Calculated properties

AlH(CH3)2 on Al-terminated Al3Ti(110) with a preadsorbed CH3CH(CH3)O density of 3.6 × 10¹⁴ cm⁻², surface cell area 1.4 nm² by rev-vdW-DF2 (remark: the layer rearranges into a higher form than its reference, and a lower one may exist; an adsorbed state may be short-lived) => nearest surface Al distance from adsorbate H 1.77 angstrom, max. Al-C bond length (adsorbate) 1.99 angstrom, aluminum–hydrogen bond length in the adsorbate 1.73 angstrom
atomic H adsorbed on Al-terminated γ-TiAl(110) precovered with 15.3 Al per nm², surface cell area 1.37 nm² by rev-vdW-DF2 => nearest surface Al distance from adsorbate H 1.60 angstrom